## Si, C(Si)–C(i) center, charge 0, D2d symmetry, local vibrational mode: the 2nd highest of 3, 2-fold degenerate
RPBE at r2SCAN's lattice results
remark: the ground state's spin is unsure
harmonic frequency calculated in the 64-atom host supercell with one k-point: 741 1/cm

## alpha-quartz SiO2, F(i)–H(i) center, charge 0, C1 symmetry, local vibrational mode: the 3rd highest of 3, mostly of atoms other than the defect's H and F, in a phonon gap
r²SCAN results
remark: its lab check passed, but had no case like this
ω_harm: 914 1/cm
harmonic frequency calculated in the 72-atom host supercell with one k-point: 893 1/cm